Calculated properties

## β-NaS (P6_3/mmc, No. 194), pressure: 4 GPa
r2SCAN results
electron effective mass: 0.57 electron masses